Computed values

We ran DFT (r2SCAN) on intermetallic MgTi5In2 (Amm2, orthorhombic) and found that its nearest neighbours (Ti–Ti) is 2.76 Å, its nearest neighbours (Mg–In) is 2.92 Å and its nearest neighbours (Ti–In) is 2.94 Å. We ran r²SCAN+rVV10 on RaHfS3 (radium hafnium sulfide) (Pm-3m, cubic) and found that its nearest neighbours (Hf–S) is 2.50 Å and its nearest neighbours (Ra–S) is 3.54 Å.